Computed values

Sc3PdCu2 (P-3m1)
functional: r2SCAN meta-GGA
G-modulus: 40.5 GPa
Young's modulus (Y): 108 GPa
Poisson ratio (ν): 0.33
mass density: 5.90 g/cm³
bulk modulus: 104 GPa
A_U: 0.08

RbZnBP2O8 (P-1)
functional: r2SCAN meta-GGA
G-modulus: 18.6 GPa
Young's modulus (Y): 47.5 GPa
Poisson ratio (ν): 0.27
mass density: 3.30 g/cm³
bulk modulus: 34.6 GPa
A_U: 2.8
experiment: density = 3.304 g/cm³ (triclinic, calculated from X-ray cell)

NbP2S8 (P-4n2)
functional: r2SCAN meta-GGA
G-modulus: 7.4 GPa
Young's modulus (Y): 19.1 GPa
Poisson ratio (ν): 0.29
mass density: 2.44 g/cm³
bulk modulus: 11.0 GPa
A_U: 4.0

CaY2Au4In (R-3m)
functional: r2SCAN meta-GGA
G-modulus: 26.7 GPa
Young's modulus (Y): 72.5 GPa
Poisson ratio (ν): 0.36
mass density: 10.6 g/cm³
bulk modulus: 85.3 GPa
A_U: 0.14

Pd3Au2Al2 (C2/m)
functional: r2SCAN meta-GGA
G-modulus: 42.7 GPa
Young's modulus (Y): 117 GPa
Poisson ratio (ν): 0.37
mass density: 11.7 g/cm³
bulk modulus: 144 GPa
A_U: 1.5

Ba3Rh3In (Cmcm)
functional: r2SCAN meta-GGA
G-modulus: 17.9 GPa
Young's modulus (Y): 47.7 GPa
Poisson ratio (ν): 0.34
mass density: 7.22 g/cm³
bulk modulus: 47.6 GPa
A_U: 0.14

Mg2NiCuGa4 (Amm2)
functional: r2SCAN meta-GGA
G-modulus: 48.7 GPa
Young's modulus (Y): 124 GPa
Poisson ratio (ν): 0.27
mass density: 6.01 g/cm³
bulk modulus: 91.0 GPa
A_U: 0.23

Ca4MgNi3Si8O24 (C2)
functional: r2SCAN+U
G-modulus: 70.7 GPa
Young's modulus (Y): 178 GPa
Poisson ratio (ν): 0.26
mass density: 3.68 g/cm³
bulk modulus: 118 GPa
A_U: 0.37